First-principles data

Formula & Space group & System & Functional & Result \\
\hline
Ta-Co-Al compound TaCo$_{2}$Al & No. 123 & - & PBEsol & mean density of states in a window of roughly ±0.4 eV centred on E$_{F}$ 0.733 states/eV per atom; Hill shear modulus 98.20 GPa; Hill Young's modulus E$_{H}$ 256.0 GPa; elastic stiffness coefficient c$_{11}$ 331.1 GPa; elastic stiffness coefficient c$_{12}$ 156.8 GPa; elastic stiffness coefficient c$_{13}$ 163.2 GPa \\
In$_{4}$P$_{3}$As & No. 38 & neutral P$_{As}$ defect, 32-atom cell & PBEsol & average outward relaxation of the first-neighbor shell around the defect -0.061 Å; largest displacement of a host atom 0.065 Å \\
ScAlO3 & R3c & (11-20) surface, 5.1 Å film & LDA & E$_{vac}$ − E$_{CBM}$ 3.3 eV \\
Ba2GeSi & - & (010) film, about 8 Å thick (on the ordered crystal's own axes), with Sb for the outermost Si & PBE & work function φ 3.2 eV \\